Simulation summary

crystal; space group; system; functional; remark; result
h-BN; -; point defect Ni_i; r²SCAN+rVV10 with HSE06 band edges; "a lower state may be missing; less sure for a partly filled d or f shell; a charge may not be stable; the host's gap may be too narrow"; "(0/2-) thermodynamic transition level above the valence band edge 5.22 eV; (0/2-) thermodynamic transition level below the conduction band edge 0.29 eV"
F-43m SiGe containing 7.3×10²⁰ cm⁻³ of Tl_Si defects (3.12% of Si sites); -; ordered alloy supercell, periodic charge-neutral doping, pristine r2SCAN lattice constants, SOC not included; LAK on r²SCAN geometries; "the same calculation in HSE06 missed its lab check; the mass is rough, as the band is strongly mixed"; "hole effective mass from the plasma frequency 0.350 m_0; intraband plasma frequency 1.70 eV"
gas-phase dissociative electron attachment e⁻ + AlMe2I → AlMe2 + I⁻; -; -; PBE0-D3(BJ)//ωB97X-D3(BJ); not checked against measurements; thermodynamic energy threshold E_thr at 0 K 0.74 eV
zinc-blende GaP; F-43m; Na on Ga's site, charge -2, no free-carrier scattering, 1e20 defects/cm³; r²SCAN + T-matrix and Boltzmann transport; "this method missed its lab check on dopants that give free carriers; the defect's scattering is probably a little low"; "suppression of the phonon thermal conductivity at 300 K 67 %; defect contribution to the thermal resistivity at 300 K 20 m K/kW"
amorphous phase of In-Ga-Zn-O with 4:2:3 cation stoichiometry; -; "O atom (bonded to 2 In, 1 Ga and 1 Zn; to 2 In and 1 Ga without the defect; 2.76 Å from the defect) at an O vacancy holding one H (charge +1; as H on metal; the missing O was bonded to 1 In, 1 Ga and 2 Zn; nearest metals Zn at 1.8 Å, Zn at 2.1 Å, In at 2.5 Å, Ga at 2.9 Å and Zn at 3.4 Å)"; HSE06 on r²SCAN geometries; "such values missed their lab check; a learned potential made the glass"; oxygen-17 quadrupolar coupling C_Q -3.29 MHz
hydroxylated β-Ga2O3(010), with 5.8 terminal OH and 5.8 bridging OH per nm²; -; "Mo atom (in ClMoO2; bonded to 2 O and Cl, and to 3 O of the surface) of the adsorbed product of the step O-H* + MoO2Cl2 → O-MoO2Cl* + HCl, coverage 0.73 per nm²"; HSE06 ΔSCF on r²SCAN+rVV10 geometries; "its lab check passed, but had no case like this; its calibration, in a metal, may not carry over; the product may have lower forms; less sure, as electrons probably drifted into a level that the hole pulls down; functionals disagree widely; less sure for a transition metal in a compound"; binding energy Eb of the molybdenum 3d5/2 level with respect to the vacuum level of the surface without adsorbates (calibrated to one measured line) 238.73 eV
3C-SiC; F-43m; Ni on Si's site, net spin 2 μB at charge 0 and 3 μB at charge -1; HISS; such values missed their lab check; "full width at half maximum of the emission band at 0 K for electron capture at charge 0 0.36 eV; photoluminescence linewidth at 0 K for recombination of a valence-band hole with the defect in charge state -1 0.35 eV"
non-crystalline Al2O3 with 7.2 surface OH groups per square nanometer; -; "reaction [C4H12NSi]* + Ru(tmm)(CO)3 → [C4H12NSi]Ru(tmm)(CO)2* + CO (Ru(tmm)(CO)3 = tricarbonyl(trimethylenemethane)ruthenium) at a full inhibitor layer of bis(dimethylamino)dimethylsilane (bound by SiMe2(NMe2)2 + H* → SiC4H12N* + C2H7N; 1.8 per nm²), less one molecule per cell,, A = 1.11 nm² per cell"; HSE06-D3(BJ)//r²SCAN+rVV10; "not checked against measurements; an unconfirmed saddle; one patch of a glass that a learned potential made; the slab has a lower form"; "apparent barrier (transition state vs. separated reactants) 1.34 eV; activation barrier relative to the adsorbed state 2.19 eV"
SiH2(CH3)2 on the (0001) surface of cobalt; -; -; optB88-vdW//rev-vdW-DF2; "the same calculation in rev-vdW-DF2 missed its lab check on binding energies; some starts fell apart, so it may be short-lived"; "adsorption free energy in the harmonic approximation at 200 °C and 10 Pa 0.68 eV; adsorption free energy in the harmonic approximation at 300 °C and 10 Pa 0.89 eV; adsorption free energy in the harmonic approximation at 400 °C and 10 Pa 1.10 eV"
H-passivated Si(001)-(2×1) with −3.0% biaxial in-plane strain; -; "reaction Si3H8(g) + H* → SiH3* + Si2H6(g) (exchange with a surface group; the molecule's Si atom gives one of its own H atoms to the leaving group, and takes the surface's) at a surface Si atom, A = 2.22 nm² per surface cell"; transition-state theory on ωB97M-V//r²SCAN+rVV10 with a CCSD(T) cluster correction; "not checked against measurements; a higher saddle may lie on the way; a lower path may exist"; "log10 of the rate constant in s⁻¹ from the adsorbed state at 800 °C 3.5; log10 of the rate constant in s⁻¹ from the adsorbed state at 1000 °C 5.0"
wurtzite Al0.75Sc0.25N doped with O (6.25% of anion sites), charge-compensated by cation vacancies (2.08% of cation sites); -; (0001) film, biaxial strain ε = -3%, one quasi-random cation arrangement in an Al35Sc12N45O3 cell; r²SCAN+rVV10; -; "mean net Bader charge of Al 2.50 e; mean net Bader charge of Sc 1.88 e; mean net Bader charge of N -2.34 e; mean net Bader charge of O -1.59 e"
CsCl-type RhHf; -; r2SCAN-optimized geometry; LAK + Boltzmann transport with a constant relaxation time; "the same calculation in r2SCAN missed its lab check on Hall coefficients for a constant mean free path; the lattice has imaginary phonons at 295 K in one or more functionals"; low-field ordinary Hall constant at 295 K (positive if hole-like) -0.451 ×10⁻¹⁰ m³/C